1. Re3Tc [Pm-3m]: DFT (r2SCAN) calculated density 18.62 g/cc, E_hull (compound itself excluded from the hull) 60 meV/atom, cohesive energy 7.16 eV per atom, DOS at EF 0.86 per eV per atom